Calculated properties

We ran PBE0-D3(BJ) on a saddle from the learned potential OrbMol-v2 on the gas-phase ligand exchange Ru(dmpd)2 + AlH3 → RuH(dmpd) + AlH2(dmpd) (dmpd: 2,4-dimethylpentadienyl) (remark: not checked against measurements; DFT didn't confirm this saddle) and found that its transition-state electronic energy relative to the separated reactants (singlet path, step 2 of 2) is -84.1 kJ/mol.

We ran PBE0-D3(BJ) on a saddle from the learned potential OrbMol-v2 on the bimolecular gas-phase addition step CH3OH + MoO2I2 → Mo(OHCH2O)(OH)I2 (remark: not checked against measurements; DFT didn't confirm this saddle) and found that its transition-state electronic energy relative to the separated reactants (singlet path) is 232.0 kJ/mol.

We ran r2SCAN-D4 on a saddle from the learned potential OrbMol-v2 on the gas-phase ligand exchange CoCp(CO)2 + AlH3 → CoH(CO)2 + AlH2Cp (remark: not checked against measurements; DFT didn't confirm this saddle) and found that its transition-state electronic energy relative to the separated reactants (singlet path, step 1 of 2) is 23.8 kJ/mol.

We ran r2SCAN-D4 on a saddle from the learned potential OrbMol-v2 on CuCl + SiH2Cl2 → Cu(SiH2Cl)Cl2 (gas phase, oxidative addition) (remark: not checked against measurements; DFT didn't confirm this saddle) and found that its transition-state electronic energy relative to the separated reactants (singlet path) is -51.3 kJ/mol.

When the gas-phase insertion ZrCl4 + SiF2 → Zr(SiClF2)Cl3 is calculated with PW6B95-D3(BJ) on a saddle from the learned potential OrbMol-v2 (remark: not checked against measurements; DFT didn't confirm this saddle), the transition-state electronic energy relative to the separated reactants (singlet path, step 2 of 2) is -36.8 kJ/mol.

When the gas-phase protolysis Ni(CH2CHCH2)Cp + HCl → Ni(CH2CHCH2)Cl + CpH is calculated with PW6B95-D3(BJ) on a saddle from the learned potential OrbMol-v2 (remark: not checked against measurements; DFT didn't confirm this saddle), the transition-state electronic energy relative to the separated reactants (singlet path) is 59.6 kJ/mol.

When the insertion channel of the gas-phase SiCl2 + In(CH3)3 reaction leading to In(SiCl2CH3)(CH3)2 is calculated with r2SCAN-D4 on a saddle from the learned potential OrbMol-v2 (remark: not checked against measurements; DFT didn't confirm this saddle), the transition-state electronic energy relative to the separated reactants (singlet path) is -24.9 kJ/mol.

We ran ωB97M-V on a saddle from the learned potential OrbMol-v2 on the bimolecular gas-phase abstraction step Cl + SiH3N(CH3)2 → SiH2N(CH3)2 + HCl (remark: not checked against measurements; DFT didn't confirm this saddle) and found that its transition-state electronic energy relative to the separated reactants (doublet path) is -3.0 kJ/mol.

When the gas-phase oxidative addition CoCp(CO) + N2H4 → Co(NH2)2Cp(CO) is calculated with ωB97M-V on a saddle from the learned potential OrbMol-v2 (remark: not checked against measurements; DFT didn't confirm this saddle), the transition-state electronic energy relative to the separated reactants (singlet path) is 137.2 kJ/mol.

We ran ωB97M-V on a saddle from the learned potential OrbMol-v2 on the gas-phase reaction NH3 + Si(OH)3(Si(OH)3) → SiH(OH)3 + Si(OH)3(NH2) (second reactant: a molecular model of an oxygen vacancy, which is an Si-Si bond; surface modeled: silica) (remark: not checked against measurements; DFT didn't confirm this saddle) and found that its transition-state electronic energy relative to the separated reactants (singlet path, step 2 of 2) is 49.5 kJ/mol.

We ran PBE0-D3(BJ) on a saddle from the learned potential OrbMol-v2 on the reaction RhCl3(g) + Si2H6(g) → Rh(SiH3)Cl2(g) + SiH3Cl(g) (remark: not checked against measurements; DFT didn't confirm this saddle; a ground state's spin is unsure) and found that its transition-state electronic energy relative to the separated reactants (triplet path) is -75.0 kJ/mol.

When the homogeneous gas-phase protolytic reaction between RhH(CO)4 and HCl producing RhCl(CO)4 and H2 is calculated with r2SCAN-D4 on a saddle from the learned potential OrbMol-v2 (remark: not checked against measurements; DFT didn't confirm this saddle), the transition-state electronic energy relative to the separated reactants (singlet path) is 141.9 kJ/mol.